First-principles data

At the r2SCAN level, Au7Li [Fm-3m, #225] shows a shear modulus of elasticity of 14 GPa and a Young's modulus of 40 GPa.
According to r2SCAN+rVV10, PdBi3Ge2Sb3O18 [P312, #149] has a shear modulus of elasticity of 72 GPa and a Young's modulus of 187 GPa.
At the PBEsol level, DyCuAl3 [I4mm] shows a shear modulus of elasticity of 50 GPa and a Young's modulus of 127 GPa.
According to r2SCAN+rVV10, AgCs2SbSe4 [Fddd, #70] has a shear modulus of elasticity of 6 GPa and a Young's modulus of 15 GPa.
According to r2SCAN, TaHfCN [R-3m, #166] has a shear modulus of elasticity of 187 GPa and a Young's modulus of 465 GPa.
At the r2SCAN level, Ir2ScO6 [P-31m, #162] shows a shear modulus of elasticity of 51 GPa and a Young's modulus of 141 GPa.
At the r2SCAN level, Mn3VTa2 [P-3m1, #164] shows a shear modulus of elasticity of 126 GPa and a Young's modulus of 323 GPa.
According to r2SCAN+rVV10, Sn2Na2O3 [I213, #199] has a shear modulus of elasticity of 29 GPa and a Young's modulus of 69 GPa.
At the r2SCAN+rVV10 level, ordered Sn0.2Ge0.8Te [R3m, #160] shows a shear modulus of elasticity of 26 GPa and a Young's modulus of 63 GPa.
At the PBEsol level, VLiO3 [R3c, #161] shows a shear modulus of elasticity of 45 GPa and a Young's modulus of 119 GPa.
According to r2SCAN+rVV10, Cs2MgCd2Te4 [Pnma] has a shear modulus of elasticity of 9 GPa and a Young's modulus of 22 GPa.
At the r2SCAN level, Ge3O3N2 [Cmc21] shows a shear modulus of elasticity of 46 GPa and a Young's modulus of 113 GPa.
At the r2SCAN level, Co2BeN2 [Pm, #6] shows a shear modulus of elasticity of 103 GPa and a Young's modulus of 257 GPa.
According to r2SCAN, Ga6As4O15 [P-1, #2] has a shear modulus of elasticity of 27 GPa and a Young's modulus of 71 GPa.
According to LDA, TiCoTe [F-43m, #216] has a shear modulus of elasticity of 58 GPa and a Young's modulus of 155 GPa.
According to r2SCAN+rVV10, BiY2Te4 [Imma, #74] has a shear modulus of elasticity of 19 GPa and a Young's modulus of 50 GPa.